{"formula": "Co6O7", "sg": "C2/m", "xc": "r2SCAN+U+rVV10", "shear modulus [GPa]": 34, "Young's modulus [GPa]": 93}
{"formula": "Cd2SiO4", "sg": "I4/mmm", "xc": "r²SCAN", "shear modulus [GPa]": 82.6, "Young's modulus [GPa]": 218}
{"formula": "Hg2PoTe", "sg": "Pbam", "xc": "r2SCAN+rVV10", "shear modulus [GPa]": 8, "Young's modulus [GPa]": 21}
{"formula": "LaPtSi", "sg": "I41md", "xc": "r2SCAN+rVV10", "shear modulus [GPa]": 40, "Young's modulus [GPa]": 108}
{"formula": "BeCr2O4", "sg": "Fd-3m", "xc": "r²SCAN", "shear modulus [GPa]": 123, "Young's modulus [GPa]": 310}
{"formula": "Zr3Co3GaGe2", "sg": "P-62m", "xc": "r²SCAN", "shear modulus [GPa]": 89, "Young's modulus [GPa]": 222}
{"formula": "Nb3Mn3ZnSi2", "sg": "P-62c", "xc": "r²SCAN", "shear modulus [GPa]": 95, "Young's modulus [GPa]": 236}
{"formula": "Bi2GeTe4", "sg": "R-3m", "xc": "r2SCAN+rVV10", "shear modulus [GPa]": 22, "Young's modulus [GPa]": 54}
{"formula": "Mn2SiO4 (manganese(II) orthosilicate)", "sg": "I-42d", "xc": "r2SCAN+U", "shear modulus [GPa]": 28, "Young's modulus [GPa]": 76, "expt.": "Mn2SiO4 (olivine, Pnma): shear modulus = 54 GPa (single crystal, 298 K, isotropic average)"}
{"formula": "TlBiSnO6", "sg": "P312", "xc": "r²SCAN", "shear modulus [GPa]": 49, "Young's modulus [GPa]": 131}
{"formula": "NiAl2GeO6", "sg": "R3", "xc": "r2SCAN+U", "shear modulus [GPa]": 136, "Young's modulus [GPa]": 343}
{"formula": "MnS2 (manganese disulfide)", "sg": "Fd-3m", "xc": "r2SCAN+rVV10", "shear modulus [GPa]": 33, "Young's modulus [GPa]": 81}
{"formula": "HgSnAs2", "sg": "I-42d", "xc": "r2SCAN+rVV10", "shear modulus [GPa]": 25, "Young's modulus [GPa]": 66}
{"formula": "Fe2VO5", "sg": "P-1", "xc": "r2SCAN+U", "shear modulus [GPa]": 52, "Young's modulus [GPa]": 138}
{"formula": "MgSc2GaTiN5", "sg": "P3m1", "xc": "r²SCAN", "shear modulus [GPa]": 68, "Young's modulus [GPa]": 181}
{"formula": "ThN (thorium mononitride)", "sg": "P63/mmc", "xc": "r²SCAN", "shear modulus [GPa]": 90, "Young's modulus [GPa]": 229}
{"formula": "Bi2IrO6", "sg": "R-3", "xc": "r²SCAN", "shear modulus [GPa]": 38, "Young's modulus [GPa]": 96}
{"formula": "Ti4Mn4N", "sg": "R-3m", "xc": "GGA-PBEsol", "shear modulus [GPa]": 95, "Young's modulus [GPa]": 247}
{"formula": "LaTaN2S", "sg": "P4mm", "xc": "r2SCAN+D4", "shear modulus [GPa]": 48, "Young's modulus [GPa]": 126}
{"formula": "MgBe5N4", "sg": "R3m", "xc": "r²SCAN", "shear modulus [GPa]": 139, "Young's modulus [GPa]": 340}
{"formula": "SrPbLaFeO6", "sg": "P21", "xc": "r2SCAN+U", "shear modulus [GPa]": 65, "Young's modulus [GPa]": 170}
{"formula": "FeAlW2O6F6", "sg": "R3", "xc": "r2SCAN+U+rVV10", "shear modulus [GPa]": 57.7, "Young's modulus [GPa]": 118}
{"formula": "SiS2 (silicon disulfide)", "sg": "P21/c", "xc": "r2SCAN+rVV10", "shear modulus [GPa]": 11, "Young's modulus [GPa]": 28}
{"formula": "BaMn3NiAs3", "sg": "P4/nmm", "xc": "r²SCAN", "shear modulus [GPa]": 31, "Young's modulus [GPa]": 80}
{"formula": "GaBAs2", "sg": "I-42d", "xc": "r2SCAN+rVV10", "shear modulus [GPa]": 78, "Young's modulus [GPa]": 187}
{"formula": "LaY2H6", "sg": "Immm", "xc": "r²SCAN", "shear modulus [GPa]": 49, "Young's modulus [GPa]": 121}
{"formula": "MgIn2Te4", "sg": "I-4", "xc": "r2SCAN+rVV10", "shear modulus [GPa]": 14, "Young's modulus [GPa]": 37}
{"formula": "Cs2BaTe2", "sg": "Ibam", "xc": "r2SCAN+rVV10", "shear modulus [GPa]": 3, "Young's modulus [GPa]": 9}
{"formula": "Ti3W2B4C3", "sg": "P-6m2", "xc": "r²SCAN", "shear modulus [GPa]": 242.7, "Young's modulus [GPa]": 571}
{"formula": "Cr2V2O7", "sg": "P-1", "xc": "r2SCAN+U", "shear modulus [GPa]": 106, "Young's modulus [GPa]": 273}
{"formula": "SrMg2Sb2", "sg": "P-3m1", "xc": "r²SCAN", "shear modulus [GPa]": 29, "Young's modulus [GPa]": 71}
{"formula": "Co3Pt4Sb", "sg": "I4/mmm", "xc": "r²SCAN", "shear modulus [GPa]": 69, "Young's modulus [GPa]": 184}